DFT results

Calculations on a sheet of hexagonal GaTe (2-layer slab) with LDA yield a cleaving energy of 0.20 J m⁻².
Calculations on a sheet of BiSbSe2Te (R3m) (3 layers) with MACE-MPA-0+D3(BJ) (machine-learned potential) yield a cleaving energy of 0.40 J m⁻².
Calculations on a sheet of ZrSSe (P3m1) (4 layers) with PET-OMAD-S+D3(BJ) (machine-learned potential) yield a cleaving energy of 0.75 J m⁻².
Calculations on a sheet of ZrSeTe (P3m1) (1L) with LDA yield a cleaving energy of 0.26 J m⁻².
With PBE+D3(BJ), we obtain for a sheet of 2H-NbS2 (5-layer slab) a cleaving energy of 0.55 J m⁻².
With rev-vdW-DF2, we obtain for a sheet of SnO2 (P63mc) (1L) a cleaving energy of 0.31 J m⁻².
With PBE+D3(BJ), we obtain for a sheet of ScSbSTe2 (Cm) (2 layers) a cleaving energy of 0.43 J m⁻².
With rev-vdW-DF2, we obtain for a sheet of CdCl2 (R-3m) (1L) a cleaving energy of 0.19 J m⁻².